Simulation summary

| Formula | Symmetry | Functional | Result |
|---|---|---|---|
| HfPtGd<sub>2</sub>O<sub>4</sub> | P4/mmm, tetragonal | PBE | maximum on-site magnetic moment 6.75 μB; magnetisation μ<sub>0M</sub> 0.00 T; abs((N_↑ − N_↓)/(N_↑ + N_↓)) at E<sub>F</sub> 0.0 %; energetic preference for ferromagnetism over the lowest-lying alternative ordering -2 meV per magnetic atom |
| CoScSi<sub>3</sub> | Cmmm, orthorhombic | r2SCAN | bulk elastic modulus 139 GPa |
| AlNi<sub>3</sub>NaO<sub>8</sub> | P-3m1, trigonal | r2SCAN+rVV10 | modulus of rigidity (G) 53 GPa; Young's modulus E 133 GPa |
| Ni3In2 | P63/mmc | r2SCAN | ρ 8.93 g/cm³; energy relative to the most stable decomposition products 22 meV atom⁻¹; E<sub>coh</sub> 3.91 eV per atom; D(E<sub>F</sub>) 0.28 per eV per atom |
| Al<sub>2</sub>CaSe<sub>4</sub> | R-3m, rhombohedral | HSEsol | calculated band gap 1.65 eV |
| Fe<sub>2</sub>ZnS<sub>4</sub> | I-4, tetragonal | r2SCAN | atomic volume 20.6 Å³ per atom |
| MnNbKH<sub>6</sub> | C2/c, monoclinic | r2SCAN | atomic volume 12.1 Å³ per atom |
| CsCaBiCl6 | P312 | r2SCAN+rVV10 | magnetic moment 0.00 μB/atom |